compound  system  functional  remark  result
bare Ta(110) slab  surface Ta atom (bonded to H and 10 Ta, and to Si of the adsorbate; 0.1 Å above the adsorbate-free surface's top heavy atom; one of 2 alike) beside the adsorbed product of the step SiH2Cl2 → SiH2Cl* + Cl*, 0.81 nm⁻² coverage  r²SCAN ΔSCF on r²SCAN+rVV10 geometries  its lab check passed, but had no case like this; the product may have lower forms  core-level Ta 4f7/2 binding energy (from the Fermi level, calibrated to one measured line) 21.84 eV; core-level Ta 4f7/2 binding-energy shift (relative to the substrate's own line) 0.27 eV; initial-state part of the Ta 4f7/2 shift (relative to the substrate's own line) 0.31 eV; final-state (screening) part of the Ta 4f7/2 shift (relative to the substrate's own line) -0.04 eV
bare θ-TaN(0001), ending in Ta  surface Ta atom (bonded to 3 N, and to 2 Cl of the adsorbate; level with the adsorbate-free surface's top heavy atom) beside reacted MoO2Cl2 (split into ClMo (on Ta), 2 × O (on Ta) and Cl (on Ta)), 1.12 nm⁻² coverage  RPBE ΔSCF on r²SCAN+rVV10 geometries  its lab check passed, but had no case like this; the surface is metastable, as it has a lower form; its calibration, in a metal, may not carry over; other products may be lower  core-level Ta 4f7/2 binding energy (from the Fermi level, calibrated to one measured line) 23.02 eV
a-Ta₂O₅ (4.7 OH/nm²)  surface Ta atom (bonded to 6 O, and to O of the adsorbate; 3.7 Å below the adsorbate-free surface's top heavy atom) beside the adsorbed product of the step O-Hf(C5H5)(NMe2)2* + H2O → O-Hf(C5H5)(NMe2)(OH)* + HNMe2 (earlier: HfCp(NMe2)3 binds at O-H and loses NMe2 as HNMe2), 0.79 nm⁻² coverage  PBEsol ΔSCF on r²SCAN+rVV10 geometries  its lab check passed, but had no case like this; one small patch, and a learned potential made the glass; the surface is metastable, as it has a lower form; its calibration, in a metal, may not carry over; the product may have lower forms; less sure for a transition metal in a compound  core-level Ta 4f7/2 binding energy (from the vacuum level of the adsorbate-free surface, calibrated to one measured line) 30.39 eV
unpassivated silicon (100) in the p(2×2) tilted-dimer structure  Ta atom (bonded to 4 N, and to Si of the surface) of intact adsorbed Ta(NtBu)(NEt2)3, 0.42 nm⁻² coverage  PBEsol ΔSCF on r²SCAN+rVV10 geometries  its lab check passed, but had no case like this; its calibration, in a metal, may not carry over; at best metastable, as a reacted form is lower; less sure, as electrons probably drifted into a level that the hole pulls down; less sure for a transition metal in a compound  core-level Ta 4f7/2 binding energy (from the vacuum level of the adsorbate-free surface, calibrated to one measured line) 29.18 eV
bare Al(111) slab  Ta atom (in Cl4Ta; bonded to 4 Cl, and to 4 Al of the surface) of the adsorbed product of the step TaCl5 → TaCl4* + Cl*, 0.91 nm⁻² coverage  RPBE ΔSCF on r²SCAN+rVV10 geometries  its lab check passed, but had no case like this; its calibration, in a metal, may not carry over; the product may have lower forms; less sure for a transition metal in a compound  core-level Ta 4f7/2 binding energy (from the Fermi level, calibrated to one measured line) 23.67 eV